First-principles data

Compound  Case  Method  Remark  Energy relative to AcBbA BcCaB stacking [meV per unit cell]  Interlayer spacing between the facing atomic planes [Å]
bilayer of α-In2Se3-type In2S3 (fourfold side down) on α-In2Se3-type In2S3 (fourfold side up) midway between AcBbA BcCaB and AcBbA CaAbC stacking  under +2% biaxial strain, stacking listed bottom to top, anions in uppercase  rev-vdW-DF2  not checked against measurements; a layer's own planes slip at some shifts, so it may keep its form only by symmetry  23.34  3.071